## gaseous AlH2(NEtMe)⁺, doublet, cation of: (ethylmethylamido)dihydridoaluminium
ωB97X-D3(BJ) results
Al partial atomic charge (Hirshfeld): 0.62 e
Hirshfeld charge on each terminal H atom bonded to the central Al: -0.12 e
stockholder (Hirshfeld) charge on the ethyl(methyl)amido ligand: 0.61 e
Hirshfeld spin population on the Al atom: 0.03
Hirshfeld spin density on each terminal H of the central Al atom: 0.02
Hirshfeld spin on the ethylmethylamide ligand: 0.94